## cesium hexabromotungstate(IV) [Fm3̄m]
r2SCAN+rVV10 results
density: 5.10 g/cm³
energy above competing phases: -57 meV/atom
cohesive energy: 3.41 eV/atom

## CuAuS [Fddd]
DFT (r2SCAN) results
density: 9.19 g/cm³
energy above competing phases: 133 meV/atom
cohesive energy: 3.49 eV/atom
states at Fermi level: 0.02 per eV per atom

## LuSbO₄ [P2/c]
r2SCAN+rVV10 results
density: 8.16 g/cm³
energy above competing phases: 21 meV/atom
cohesive energy: 5.78 eV/atom

## TaOsSn [F4̄3m]
DFT (PBE) results
density: 13.30 g/cm³
energy above competing phases: 184 meV/atom
cohesive energy: 6.57 eV/atom
states at Fermi level: 1.49 per eV per atom

## CeNi4Ga [Cmmm]
DFT (r2SCAN) results
density: 8.81 g/cm³
energy above competing phases: -21 meV/atom
cohesive energy: 4.68 eV/atom
states at Fermi level: 0.90 per eV per atom

## K3BeH5 [I4/mcm]
r2SCAN+rVV10 results
density: 1.57 g/cm³
energy above competing phases: 5 meV/atom
cohesive energy: 2.41 eV/atom

## Mn₇ThO₁₂ [Pm]
DFT (r2SCAN) results
density: 6.46 g/cm³
energy above competing phases: 96 meV/atom
cohesive energy: 5.43 eV/atom
states at Fermi level: 0.16 per eV per atom

## VReCl₆ [P3̄1m]
DFT (r2SCAN) results
density: 3.60 g/cm³
energy above competing phases: 27 meV/atom
cohesive energy: 3.73 eV/atom